Crystal; Theory; Remark; Formation energy (against CH4(g) and H2(g)) [eV]
cyclo[C(C(C)(CH3))CHCC(C)CHCH] adsorbed on Ru(10-11); rev-vdW-DF2; this method missed its lab check; 8.49